Calculated properties

Within r2SCAN meta-GGA, the F-O pair (F off-centre on a vacant Ni site and O off-centre on a vacant Ni site) in NiAl (Pm-3m) (CsCl type structure, 108-site supercell, 2.35 Å apart, on lattice sites 2.86 Å apart, sharing no host neighbours, F beside 2 Al, O beside 4 Al and 1 Ni) is found to have a relaxation volume change ΔV_rel on pairing of -1.0 Å^3, a maximum host-atom displacement of 0.33 Å, a q_Bader(F) of -1.01 e, a shortest fluorine-aluminum distance of 1.87 Å, a displacement of F from the ideal lattice site of 1.12 Å and a q_Bader(O) of -1.69 e. Within r2SCAN meta-GGA, an O atom (bonded to 2 Ga and 2 Zn; to 2 Ga and 1 Zn without the defect; 3.76 Å from the defect) at interstitial H (charge +1; as a hydroxyl; nearest metals Zn at 2.3 Å, Ga at 2.4 Å, Zn at 2.5 Å, Ga at 2.6 Å and Zn at 3.1 Å) in In-Ga-Zn oxide (amorphous, 1:1:4 metal atomic ratio) (remark: such values missed their lab check; a learned potential made the glass; includes a lasting rearrangement of the glass) is found to have a ¹⁷O QCC (C_Q) of 4.34 MHz and an EFG asymmetry parameter η of 0.65. Within HSE06 hybrid DFT, cerium-site silver in ceria (CeO2) is found to have a minimum Ag–O interatomic distance in charge state +4 of 1.94 Å, a displacement of Ag from the lattice site in charge state +4 of 0.88 Å, a minimum Ag–O interatomic distance in charge state +2 of 1.96 Å, a displacement of Ag from the lattice site in charge state +2 of 1.14 Å, a minimum Ag–O interatomic distance in charge state -1 of 1.97 Å and a displacement of Ag from the lattice site in charge state -1 of 1.08 Å. Within transition-state theory with Eckart tunneling on ωB97M-V//ωB97X-D3(BJ), the homogeneous gas reaction in which SiH3OCH3 and BH3 swap ligands to yield SiH4 and BH2OCH3 (remark: not checked against measurements; overstated, as the saddle lies below the reactants) is found to have a log10(k_∞/k_coll) at 100 °C of -4.3, a log10(k_∞/k_coll) at 200 °C of -4.4, a log10(k_∞/k_coll) at 300 °C of -4.5 and a log10(k_∞/k_coll) at 400 °C of -4.5. Ag diffusion along the coincidence interface of Cu(111) with N-terminated wurtzite AlN(000-1) (domain-matched at 13:9 surface unit cells, 13.9° twist, AlN carrying strains of -2.2% and -2.2%) was studied in DFT (PBEsol) (remark: the same calculation in r2SCAN missed its lab check; an idealized interface; the cell's two interfaces act on each other across the thin layer), where its migration energy of the substitutional silver–copper vacancy complex along [-101] equals 1.31 eV, its migration energy of the substitutional silver–copper vacancy complex along [1-21] equals 1.31 eV, its barrier to silver migration by an interstitial or interstitialcy mechanism along [-101] equals 0.91 eV and its barrier to silver migration by an interstitial or interstitialcy mechanism along [1-21] equals 0.91 eV. Interstitial B in ZrN (Fm-3m) (most stable site, B takes a site of N and pushes that atom out, B next to 1 N, host N displaced off the lattice sites, B taken from α-rhombohedral B) was studied in PBEsol on rescaled r2SCAN geometries (remark: not checked against measurements), where its heat of solution without zero-point correction equals 3.86 eV. hydrogen interstitial in low-density a-InGaZnO4 with a density of 5.53 g cm⁻³ (avg. over sites) was studied in HSE06 (relaxed in HSE06) + transition-state theory with r2SCAN prefactors (remark: a learned potential made the glass; not checked against measurements; in r2SCAN it would probably ionise first at some sites), where its log10 of the hop rate (s⁻¹) for the lowest-barrier H jump between metal atoms, charge state -1, 100 °C equals 1.6, its log10 of the hop rate (s⁻¹) for the lowest-barrier H jump between metal atoms, charge state -1, 250 °C equals 4.9 and its log10 of the hop rate (s⁻¹) for the lowest-barrier H jump between metal atoms, charge state -1, 400 °C equals 6.7. The Sc_Mg-V_O associate in rocksalt MgO (charge 0, spin 1/2, about C2v symmetry, nucleus: Mg with 5 O at 2.10 to 2.12 Å, 4.08 Å from the atom with the most spin) was studied in DD-PBE0 on HSE06 geometries, where its e²qQ/h for ²⁵Mg equals 0.80 MHz and its integrated spin magnetization in the atom's Voronoi volume equals -0.022 electrons. N on O's site in hexagonal La2O3 (P-3m1) (net spin 0 μB at charge +1 and 1 μB at charge 0, in a metastable form at charge +1) was studied in r2SCAN meta-GGA (remark: one charge is never the lowest (negative U); a lower electronic state was found; less sure for a partly filled level; one charge would lose its carrier to a band), where its generalized coordinate change ΔQ, charge states +1/0 equals 0.84 amu^½ Å and its largest atomic displacement between the +1 and 0 charge states equals 0.03 Å. Mg_i in tetragonal rutile SnO2 (q = +2, without phonon-carrier scattering, orientational average) was studied in PBEsol (partly with r2SCAN force constants) + T-matrix and Boltzmann transport (remark: the same calculation in r2SCAN missed its lab check on dopants that give free carriers; the defect's scattering is probably a little low), where its 300 K lattice thermal conductivity at a defect density of 1E17 cm-3 equals 38.3 W/m·K, its phononic thermal conductivity at 300 K with 1 × 10¹⁸ defects per cubic centimeter equals 38.1 W/m·K, its phononic thermal conductivity at 300 K with 1 × 10¹⁹ defects per cubic centimetre equals 36.3 W/m·K, its lattice thermal conductivity at 300 K for a defect concentration of 1 × 10²⁰ cm⁻³ equals 26.6 W/m·K and its κ_ph (T = 300 K, n_def = 1 × 10²¹ cm⁻³) equals 12.1 W/m·K. Within r2SCAN+rVV10, a surface Ru atom (bonded to 9 Ru, and to C of the adsorbate; level with the adsorbate-free surface's top heavy atom; one of 9 alike) beside the adsorbed product of the step AlMe2* → AlMe* + Me* (earlier: AlMe3 monomer dissociates at its bond to Me) on bare Ru(0001) (coverage 0.99 per nm²) (remark: one Me had left the Al atom beforehand, which the equation doesn't show; the product may have lower forms) is found to have a shortest Ru–Ru bond length of 2.58 Å, a longest Ru-Ru bond distance of 2.75 Å and a Ru–C bond length to the adsorbate of 2.29 Å. Within rev-vdW-DF2, AlH2(N(CH3)3) adsorbed on Al/Cu-terminated η2-CuAl(001) (axes b < c < a) is found to have a shortest aluminum-aluminum bond from adsorbate to surface of 2.58 Å, a minimum adsorbate–surface Al–Cu distance of 2.66 Å, a minimum adsorbate–surface H–Al distance of 1.72 Å, an internal Al-N bond length of the adsorbate of 2.10 Å, a largest C-N bond length inside the adsorbate of 1.49 Å and a largest Al-H bond length inside the adsorbate of 1.83 Å. Ag on Ga's site in beta-Ga2O3 (C2/m) (charge +1, spin 1/2, on the Ga site with 6 O at a mean 2.00 Å, about C1 symmetry, nucleus: O with 2 Ga at 1.85 to 1.95 Å and 1 Ag at 2.15 Å, with the most spin) was studied in DD-PBE0 on HSE06 geometries, where its ¹⁷O A_iso equals -67.2 MHz, its axial component of the ¹⁷O hyperfine tensor, (A∥ − A_iso)/2 equals -58.0 MHz, its C_Q(¹⁷O) equals 7.05 MHz and its integrated spin magnetization in the atom's Voronoi volume equals 0.353 electrons. Within r2SCAN ΔSCF on r2SCAN+rVV10 geometries, a surface Ni atom (bonded to 4 Si, and to I of the adsorbate; 0.2 Å above the adsorbate-free surface's top heavy atom; one of 2 alike) beside reacted HfI4 (split into HfI2 (on Ni and Si), I (on Ni) and I (on Si)) on bare (010) surface of NiSi (space group Pnma, b < a and b < c) (areal coverage of 0.89 per square nanometer) (remark: its lab check passed, but had no case like this; the thin slab distorts; the surface is metastable, as it has a lower form; its calibration, in a metal, may not carry over; other products may be lower) is found to have a binding energy of the Ni 2p3/2 photoemission line (zero at the Fermi level, calibrated using one measured line) of 852.90 eV. an antiparallel bilayer of CdI2-type ZnBr2 on SnS2 sliding from AbC AcB to AbC BaC stacking (sites lettered from the bottom, anions in capitals, strained to a common lattice) was studied in rev-vdW-DF2 (remark: not checked against measurements), where its a-axis lattice constant equals 3.702 Å, its change in the electrostatic potential step (top vacuum minus bottom vacuum) equals -24.8 mV and its reversible 2D polarisation P_⊥ (half the absolute change in perpendicular dipole moment per unit area) equals 0.110 pC/m. Si-site La near the boundary between SiO2 and polar-face 4H-SiC (0.9 Å into the 4H-SiC from interface 2, the C face, (000-1), of 4H-SiC against SiO2, at a site bonded to 4 C, Fermi level at the VBM of 4H-SiC, against double hcp La and Si) was studied in HISS (remark: one site in one model; includes a wider rearrangement of the stack; a hybrid's energy for a metal is a doubtful reference; not checked against measurements), where its formation energy of the defect with charge q = +1 equals 4.02 eV, its formation energy of the defect with charge q = 0 equals 4.93 eV and its formation energy of the defect with charge q = -1 equals 7.10 eV.